First-principles data

r2SCAN+rVV10 predicts that Fe-substituted m-phase ZrO2 (P21/c) with a Fe cation fraction of 18.8% and a compensating O-vacancy fraction of 4.69% (stress-free, one quasi-random Zr26Fe6O61 cell) (remark: an electronic state is unsure) has an effective coordination number of Fe of 5.0, a mean bond length of Fe of 1.997 Å, an effective coordination number of Zr of 6.5, a mean bond length of Zr of 2.129 Å, an effective coordination number of O of 3.3 and a mean bond length of O of 2.106 Å.